First-principles data

m-ZrO₂, bismuth substituting for zirconium (Bi_Zr), charge 0, spin 1/2, about C1 symmetry, nucleus: O with 3 Zr at 2.16 to 2.27 Å and 1 Bi at 2.28 Å, 2.28 Å from the atom with the most spin
functional: r2SCAN on HSE06 geometries
remark: this charge is never the stable one
eQV_zz/h at the ¹⁷O nucleus: -2.08 MHz
Voronoi spin population of the atom: 0.095 electrons

ferroelectric orthorhombic HfO₂, silicon substituting for hafnium paired with titanium substituting for hafnium (Si_Hf–Ti_Hf), charge -3, spin 3/2, about C1 symmetry, nucleus: O with 1 Si at 1.68 Å and 2 Hf at 2.17 to 2.22 Å, 3.65 Å from the atom with the most spin
functional: PBEsol on HSE06 geometries
remark: a state with opposed spins is lower; the ground state is unsure; the electron may be partly the host's own; the sign means little, as η is near 1
eQV_zz/h at the ¹⁷O nucleus: 2.88 MHz